LaYAgAl (space group F-43m), (110) surface, 5.2 Å film by MS-PBEl (remark: doubtful) -> mean density of states in a window of roughly ±0.2 eV centred on EF 1.256 states/eV per atom
ordered In0.6Ga0.4As (space group #5), (100) face, d_slab = 14.0 Å by DFT-HSE06 -> electron affinity χ 3.34 eV
NbVSi (space group #62), (001) face, d_slab = 3.9 Å by HSEsol -> workfunction 4.34 eV
ScZrRuGa (space group #99), Cd_Sc defect, 1 out of 8 by DFT-PBEsol -> mean density of states in a window of roughly ±0.4 eV centred on EF 0.404 states/eV per atom